Computed values

shcherbinaite (divanadium pentoxide), strained +1.5% in shear between [010] and [001] / r²SCAN / average nearest-neighbour interatomic distance: 1.697 angstrom / distance from vanadium to the closest atom in its first coordination shell: 1.590 angstrom / d_max from V to its first coordination shell: 2.034 angstrom
P3-type NaVS2, under uniaxial strain of +2% in the [11-20] direction, other dimensions fixed / r²SCAN (remark: not the ground state) / magnetization M: 0.5 μ_B/atom
Pb2SO (Pmma) / PBEsol / calculated band gap: 0.0 eV
TaWSi3C5 (P3m1) / r²SCAN / enthalpy of formation: 0.0 eV per atom